Task: estimate the PBE+D3(BJ) result for ordered HfS1.75Se0.25 (P3m1, #156).
Answer: directionally averaged hole effective mass (harmonic mean) 0.635 m₀, arithmetic mean of the Voigt and Reuss shear moduli 27.72 GPa, E_VRH 67.00 GPa, elastic stiffness constant C11 140.2 GPa and elastic stiffness constant C12 25.62 GPa

Q: What does r2SCAN+rVV10 give for Pd3Nb2S8 (palladium niobium sulfide) (Pbam, #55)?
A: The directionally averaged hole effective mass (harmonic mean) is 0.767 m₀.

Q: What does r2SCAN give for PbSrZr2O6 (lead strontium zirconium oxide) (I-42m, #121) (remark: doubtful)?
A: The directionally averaged hole effective mass (harmonic mean) is 1.784 m₀.

Task: estimate the PBEsol result for Al3B5N8 (Cm, #8) (+2% uniaxial strain along [100], other dimensions held) (remark: doubtful).
Answer: directionally averaged hole effective mass (harmonic mean) 0.760 m₀